compound & space group & functional & volume [Å³/atom] \\
\hline
Pd₅SbTe₄ & R3̄m, #166 & DFT (r2SCAN) & 21.5 \\